Simulation summary

crystal & space group & system & method & remark & result & expt. \\
\hline
Ba2CaWO6 & I4/m & -4.5% biaxial strain in the (110) plane, other dimensions held & PET-OMAD-S (machine-learned potential) & - & strain energy per atom 64.18 meV atom⁻¹; mean in-plane normal stress in the tension-positive convention -17.82 GPa & - \\
orthorhombic InGaAlSb3 & Imm2 & biaxially strained by -1% in the (100) plane & DFT-PBEsol & - & maximum first-shell bond length around aluminum 2.674 Å; ε_⊥ (normal to the (100) plane) 0.681 % & - \\
Fe3NiBi8O16 & C2 & - & PBE+U & - & enthalpy of formation -1.54 eV atom⁻¹ & - \\
tetragonal HfGeSi4N8 & I-4 & +0.5% [001] uniaxial strain & DFT-PBE & doubtful & reciprocal of the direction-averaged inverse hole effective mass 2.294 m_0 & - \\
Sn2SO & - & two-dimensional crystal, both in-plane lattice constants changed by +2% & SCAN & doubtful & conduction band minimum below the vacuum level 3.50 eV & - \\
tetragonal HfZrSi2O8 & I-4m2 & biaxially strained by -1.5% in the (001) plane & DFT-PBE & - & computed minimum direct band gap 5.536 eV & - \\
trigonal ZrSe2 (zirconium diselenide) & P-3m1 & +2% [1-100] uniaxial strain & GFN1-xTB (tight binding) & doubtful: it relaxed to a cell whose proportions differ from the given one's by over 8% & lowest ω_opt(Γ) (< 0 if imaginary) 119.5 cm⁻¹ & - \\
rhombohedral ordered Sn0.125Si0.875C & R3m & biaxially strained by +1% in the (0001) plane & GFN1-xTB (tight binding) & - & electron effective mass m* 0.70 m_0 & - \\
orthorhombic GeSi8C & Imm2 & - & LAK & doubtful: it includes the strain energy of another functional's geometry & enthalpy of formation 0.21 eV atom⁻¹ & - \\
SrCaCo2O4 & I4/mmm & +1.5% biaxial strain in the (110) plane & RPBE & - & electronic density of states near the Fermi level (within about 0.2 eV) 0.679 states/eV per atom; spin polarization near the Fermi level -73.14 %; largest atomic spin magnetic moment 1.801 μB & - \\
stannite Cu2HgSnSe4 & I-42m & - & DFT-PBEsol & - & theoretical density 6.532 g/cm^3; mean nearest-neighbour (NN) spacing 2.453 Å; unit cell dimension a 5.825 Å; unit-cell edge length c 11.42 Å; average of the 4 shortest interatomic distances from the Se site 2.512 Å & density = 6.45 g/cm³ (tetragonal, experimental density), a = 5.814 Å (tetragonal) \\
monoclinic Zr4RuPt3Si4 & Pm & - & DFT-PBE & - & electronic density of states near the Fermi level (within about 0.4 eV) 0.516 states/eV per atom & - \\
orthorhombic Cr2O5 (dichromium pentoxide) & Pmmn & - & rev-vdW-DF2 & doubtful & enthalpy of formation -1.87 eV atom⁻¹ & - \\
trigonal WVS2Se2 & P3m1 & biaxially strained by +2% in the (0001) plane & PBE+D3(BJ) & - & unit cell dimension a 3.280 Å; unit-cell edge length c 12.14 Å; theoretical density 6.709 g/cm^3; mean nearest-neighbour (NN) spacing 2.435 Å; minimum distance from W to its nearest neighbors 2.423 Å; maximum first-shell bond length around tungsten 2.544 Å & - \\
monoclinic Y2AlBN4 & Cm & under an applied pressure of 7.5 GPa & GLLB-SC & - & reciprocal of the direction-averaged inverse hole effective mass 2.052 m_0 & - \\
Bi2Te3-type indium(III) telluride & - & in the Sb2Te3 lattice & HSEsol & - & computed bandgap 0.00 eV & unstrained In2Te3 (high-temperature, sphalerite, F-43m): band gap = 1.04 eV (298 K) \\